Computed values

## a 4-layer stack of MoS2 in AbA BcB CaC BcB stacking, sites lettered from the bottom, anions in capitals
DFT (LDA) results
remark: not checked against measurements
a (constrained to the monolayer lattice constant aML): 3.120 Å
potential step (top vacuum minus bottom vacuum): -82.9 mV
out-of-plane 2D polarization (positive upward): -0.734 pC/m

## the gas-phase dissociative ionization e⁻ + CH2C≡CH → CHCCH⁺ + H + 2 e⁻, parent molecule: propargyl radical
B2GP-PLYP-D3(BJ)//ωB97X-D3(BJ) results
remark: not checked against measurements
Eth (thermochemical, 0 K): 12.97 eV

## wurtzite GaN with Be on 8.33% of the cation sites and O on 8.33% of the anion sites, zero pressure, one Ga44Be4N44O4 SQS
DFT (LDA) results
remark: the same calculation in r2SCAN+rVV10 missed its lab check
ε∞,⊥: 5.46
electronic dielectric constant along [0001]: 5.62

## amorphous Ta2O5 with 4.7 OH/nm², reaction O-H* + HfCp(OMe)3 → O-Hf(OMe)3* + CpH (HfCp(OMe)3 = (cyclopentadienyl)trimethoxohafnium), 1.27 nm² supercell, gas pressure 10 Pa
transition-state theory on r2SCAN+rVV10 results
remark: this method missed its lab check on sticking probabilities; includes a rearrangement of the surface; one patch of a glass that a learned potential made; the slab has a lower form; with estimated vibrations
log10(r_net / s⁻¹) per site at 150 °C, competing reactions neglected: 1.4
log10(r_net / s⁻¹) per site at 250 °C, competing reactions neglected: 3.6
log10(r_net / s⁻¹) per site at 350 °C, competing reactions neglected: 3.0
log10(r_net / s⁻¹) per site at 450 °C, competing reactions neglected: 1.7

## Si-O bond breaking by HF(aq) plus H3O⁺(aq) in SiO2 modeled as a SiF3-OSiH3 cluster, microsolvated by 3 additional H2O, c(preassociated etchant) = 1 mol/L, associative path
DLPNO-CCSD(T)/CBS//B3LYP-D4 plus ωB97M-V/SMD solvation results
remark: this method missed its lab check
G(product complex) − G(separated reactants) at 25 °C: 37.5 kJ mol⁻¹

## AlH2(acac) adsorbed on Al/Ni-terminated NiAl(110), acac: acetylacetonate
rev-vdW-DF2 results
longest Al–H bond in the adsorbed species: 1.92 Å

## Zr2Ir in I4/mcm, r2SCAN structure
HSE06 + Boltzmann transport with a constant relaxation time results
remark: the same calculation in r2SCAN missed its lab check on Hall coefficients for a constant mean free path; the lattice has imaginary phonons at 295 K in one or more functionals; the mean Hall coefficient's sign depends on the scattering that is assumed
ordinary low-field Hall coefficient RH for B ∥ a at 295 K (negative for electrons): 3.24 ×10⁻¹⁰ m³/C
295 K low-field ordinary Hall coefficient (B along c, electrons negative, holes positive): -4.84 ×10⁻¹⁰ m³/C
direction-averaged ordinary low-field Hall coefficient RH at 295 K (negative for electrons): 0.547 ×10⁻¹⁰ m³/C

## Cl/Si(100)-(2×1) (1 ML, one Cl per dimer atom), O atom (in CH2O2; bonded to C, and to Si of the surface) of reacted HCOOH (inserted into a surface Si-Si bond), adsorbate coverage of 0.85 per nm²
PBEsol ΔSCF on r2SCAN+rVV10 geometries results
remark: other products may be lower
O 1s XPS binding energy referred to the vacuum level of the surface before adsorption and calibrated to a single measured peak: 537.35 eV

## CO/W(110) adsorption system
r2SCAN+rVV10//rev-vdW-DF2 results
remark: the same calculation in rev-vdW-DF2 missed its lab check on binding energies
Gibbs adsorption energy within the harmonic approximation at 200 °C and 10 Pa: -1.16 eV
Gibbs adsorption energy within the harmonic approximation at 300 °C and 10 Pa: -0.92 eV
Gibbs adsorption energy within the harmonic approximation at 400 °C and 10 Pa: -0.68 eV

## unsupported (011) nanosheet comprising 8 cationic layers of orthorhombic Pca21-HfO2, bulk polarization along c, 1×2 supercell, OH⁻ on the positive termination and H⁺ on the negative one, each at a coverage of 1 per 74 Å² cell
r2SCAN on r2SCAN+rVV10 geometries results
remark: not checked against measurements; includes the effect of the field from its faces' net charge; rough, as the bare film leaves this phase
E_ads per charge pair put on the faces of the bare film by taking up H2O (negative if favourable): 0.343 eV

## 4H-SiC in P63mc, tungsten interstitial
DFT-HSE06 results
distance between W and its nearest neighbor C in the +4 charge state: 1.86 Å
distance between W and its nearest neighbor C in the +3 charge state: 1.98 Å
distance between W and its nearest neighbor C in the +2 charge state: 2.08 Å
distance between W and its nearest neighbor C in the +1 charge state: 2.19 Å
distance between W and its nearest neighbor C in the 0 charge state: 2.20 Å

## α-cristobalite SiO2(101) with 4.9 single silanols per nm², reaction O-Hf(NEtMe)3* + NH2 → O-Hf(NEtMe)2(NMeCHMe)* + NH3 (hydrogen abstraction by a radical; following O-H* + Hf(NEtMe)4 → O-Hf(NEtMe)3* + HNEtMe; the grafted Hf is bonded to one O and one OH of the surface), 1.63 nm² cell
r2SCAN+rVV10 results
remark: not checked against measurements
pre-reaction adsorption energy, negative when bound: -0.12 eV
reaction energy from separated reactants to separated products: -0.89 eV
energy of the adsorbed products relative to the separated reactants, before desorption: -1.04 eV
energy needed to release the adsorbed product into the gas phase: 0.14 eV

## amorphous 5:1:6 indium-gallium-zinc oxide, In atom (neighbours O at 2.14, 2.18, 2.20, 2.22 and 2.47 Å; H at 1.86 Å; nearest metal Zn at 2.96 Å; 1.86 Å from the defect) at interstitial H (charge -1; as H on metal; nearest metals In at 1.9 Å, Zn at 1.9 Å, Zn at 2.4 Å, In at 2.5 Å and Ga at 3.2 Å)
HSE06 ΔSCF on r2SCAN geometries results
remark: not checked against measurements; a learned potential made the glass; usually not the lowest form at this charge; without the cell's charged background, about 0.2 eV higher per unit of positive charge
indium 3d core-level binding energy minus its mean value in the film without defects: -0.17 eV

## gaseous GeCl2(OH2), name: aquadichlorogermanium
binary-encounter-Bethe (BEB) theory on Hartree-Fock orbitals with an ωB97M-V threshold results
remark: not checked against measurements
70 eV total electron ionisation (EI) cross-section: 11.8 Å²
100 eV total electron ionisation (EI) cross-section: 11.3 Å²
200 eV total electron ionisation (EI) cross-section: 8.76 Å²
500 eV total electron ionisation (EI) cross-section: 5.05 Å²
1000 eV total electron ionisation (EI) cross-section: 3.04 Å²

## an isolated pair of neutral Sc and Ta atoms, lowest electronic state found, head-on collision, by centre-of-mass energy
scalar-relativistic LDA results
remark: not checked against measurements
internuclear separation at closest approach for E = 300 eV: 0.834 Å
internuclear separation at closest approach for E = 1000 eV: 0.612 Å
internuclear separation at closest approach for E = 3000 eV: 0.4374 Å

## In single atom + V_Se(top) in free-standing 1T-PtSe2 monolayer
rev-vdW-DF2 on r2SCAN+rVV10 geometries results
remark: the same calculation in r2SCAN+rVV10 missed its lab check; may not be converged; the highest hop lies on one face, not in the crossing
ETS − E_free atom for penetration through the sheet: -1.25 eV
energy at the through-sheet saddle point with respect to an adatom on the defect-free sheet: 0.41 eV

## wet-etch step in which H3PO4 in water breaks the B-N bond of the SiBN cluster model B(OH)2-NHSiH3, associative attack at 1 molar etchant, with 3 more water molecules included explicitly
LC-ωPBE-D3(BJ)/SMD//B3LYP-D4 results
remark: this method missed its lab check
ΔG(separated reactants → reactant complex) at 25 °C: 26.4 kJ mol⁻¹
Gibbs free energy of the first transition state (B-O bond formation) relative to the separated reactants at 25 °C: 51.4 kJ mol⁻¹
ΔG of the adduct intermediate with respect to the separate reactants at 25 °C: 1.5 kJ mol⁻¹
free energy of the second transition state (B–N bond breaking) relative to the isolated reactants at 25 °C: 31.3 kJ mol⁻¹
G(product complex) − G(separated reactants) at 25 °C: -3.4 kJ mol⁻¹

## hydrolytic Ge–Si cleavage facilitated by aqueous ethylenediamine in a Ge(SiH3)(OH)2-SiH3 cluster representing SiGe, associative attack at 1 molar etchant, with 3 more water molecules included explicitly
LC-ωPBE-D3(BJ)/SMD//B3LYP-D4 results
remark: this method missed its lab check; the change with temperature is unreliable; ωB97M-V's barriers for Ge and SiGe are far above those from measured etch rates
lg(k/s⁻¹) per bond from Eyring theory at 80 °C and c(etchant) = 1 mol/L: -3.9

## Si(001)-(2×1)-H surface, one P atom located just below the surface reaction site, reaction BH3(g) + H* → BH2* + H2(g) (exchange with a surface group; the two bonds swap partners) at a surface Si atom, cell cross-section 2.36 nm² parallel to the surface
HSE06-D3(BJ)//r2SCAN+rVV10 results
remark: not checked against measurements; a higher saddle may lie on the way; its electronic state is in doubt; the saddle covers only a later part of the step
activation barrier relative to the adsorbed state: 0.83 eV
ETS relative to separated reactants: -0.13 eV

## SiH3SiH2SiH2 adsorbed on the Cl-precovered Si-terminated C54-TiSi2(111) surface (10.3 Cl/nm²), 1.36 nm² of surface per periodic cell
r2SCAN+rVV10//rev-vdW-DF2 results
remark: the same calculation in rev-vdW-DF2 missed its lab check on clean surfaces; the surface itself rearranges; the layer rearranges into a lower form than its reference; the layer has a lower arrangement that the search missed; may include a further rebuilding of the surface
energy of formation from SiH4(g) and H2(g): 0.25 eV
weakening of adsorption relative to the clean surface (positive if weaker): 1.05 eV

## the gas-phase ion-pair formation e⁻ + Sc(OMe) → Sc⁺ + OCH3⁻ + e⁻
CCSD(T)//ωB97X-D3(BJ) results
remark: not checked against measurements; spin-contaminated
Eth (thermochemical, 0 K): 9.78 eV

## SiI3OH adsorbed on Mo/Si-terminated tetragonal MoSi2(110)
detailed balance with unit sticking on optB88-vdW//rev-vdW-DF2 results
remark: the same calculation in rev-vdW-DF2 missed its lab check on binding energies
log₁₀ of the desorption rate coefficient in s⁻¹ at 200 °C: -13.5
log₁₀ of the desorption rate coefficient in s⁻¹ at 300 °C: -8.1
log₁₀ of the desorption rate coefficient in s⁻¹ at 400 °C: -4.3

## Al3Zr intermetallic in Pm-3m, randomly distributed Zr_Al substitutional defects, defect-to-lattice-site ratio 5.8:100, corresponding to 8% of the aluminum positions
DFT-PBEsol results
minimum Zr–Zr nearest-neighbor distance: 2.84 Å
minimum interatomic distance r_min for Zr-Al pairs: 2.77 Å
minimum Al–Al nearest-neighbor distance: 2.80 Å

## gaseous HfCpMe2, name: (cyclopentadienyl)dimethylhafnium
binary-encounter-Bethe (BEB) theory on Hartree-Fock orbitals with an ωB97M-V threshold results
remark: not checked against measurements; Hartree-Fock's electronic state may differ from DFT's
50 eV total electron ionisation (EI) cross-section: 21.0 Å²
70 eV total electron ionisation (EI) cross-section: 21.9 Å²
100 eV total electron ionisation (EI) cross-section: 21.0 Å²
200 eV total electron ionisation (EI) cross-section: 16.4 Å²
500 eV total electron ionisation (EI) cross-section: 9.53 Å²
1000 eV total electron ionisation (EI) cross-section: 5.75 Å²

## reaction Nb(SH)2(g) + e⁻ → Nb(SH)(g) + SH⁺(g) + 2e⁻
r2SCAN-D4//ωB97X-D3(BJ) results
remark: not checked against measurements
Eth (thermochemical, 0 K): 14.01 eV

## gaseous WCl4(OH), name: tetrachloro(hydroxo)tungsten
binary-encounter-Bethe (BEB) theory on Hartree-Fock orbitals with an ωB97M-V threshold results
remark: not checked against measurements; Hartree-Fock's electronic state may differ from DFT's
total electron ionization (EI) cross-section maximum: 17.2 Å²
electron energy at the ionization cross section maximum: 76 eV

## β-Si3N4 in P63/m, vanadium dopant on a silicon site, total magnetic moment 1 μB for q = 0 and 2 μB for q = -1
HISS results
remark: such values missed their lab check
vertical luminescence energy for conduction-band electron capture, initial defect charge 0: 2.93 eV
E_opt (vertical), electron photoionization to the conduction band from charge -1: 4.69 eV
vertical emission energy for radiative capture of a hole by the defect in charge state -1: 1.93 eV
optical ionization energy (vertical) for hole detrapping from charge 0: 3.69 eV

## gaseous ZnCl(OtBu), name: (tert-butoxo)chlorozinc
ωB97M-V without VV10//ωB97X-D3(BJ) results
total dipole moment: 1.98 D

## loss of one H atom from adsorbed CH2CNCH to the Ir(111) surface, leaving CHCNCH* and H*
harmonic transition-state theory on RPBE//rev-vdW-DF2 results
log10(k1/s⁻¹), forward step, T = 200 °C: 8.9
log10(k1/s⁻¹), forward step, T = 300 °C: 9.7
log10(k1/s⁻¹), forward step, T = 400 °C: 10.2
log₁₀(k_−1/s⁻¹), reverse step, per site with θ = 1 for each reacting adsorbate, T = 300 °C: 7.3

## amorphous 5:1:3 indium-gallium-zinc oxide, Ga atom (bonded to 4 O; 2.61 Å from the defect) at interstitial H (charge +1; as a hydroxyl; nearest metals In at 2.3 Å, In at 2.5 Å, In at 2.6 Å, Ga at 2.6 Å and In at 3.2 Å)
DFT-r2SCAN results
remark: not checked against measurements; a learned potential made the glass; without the cell's charged background, about 0.2 eV higher per unit of positive charge; with the core hole its sign may differ
ΔEB(Ga 1s, initial state) with respect to the pristine-film Ga average: -0.07 eV
initial-state Ga 1s core-level binding energy shift relative to the same atom in the defect-free structure: 0.08 eV

## a Si dangling bond (backed by three C) near the interface of SiO2 on the polar faces of 4H-SiC, 0.8 Å into the 4H-SiC from interface 1, the Si face, (0001), of 4H-SiC against SiO2, total charge 0, reaction: Si-Cl + H2O → Si-OH + HCl
r2SCAN+rVV10 results
remark: one path at one site in one model; an end point may not be fully relaxed; not checked against measurements
ΔEIS relative to a lone neutral passivated DB and H2O gas: -0.27 eV
relative energy of the transition structure (zero: neutral passivated defect alone + gaseous H2O): 1.23 eV

## nickel silicide (NiSi2) in Fm-3m, (100) surface, outer planes as cut: Si2/Ni/Si2/Ni at depths of 0.0/1.4/2.7/4.1 Å
r2SCAN+rVV10//rev-vdW-DF2 results
remark: not checked against measurements
surface formation energy (at mid-range chemical potentials): 1.88 J m-2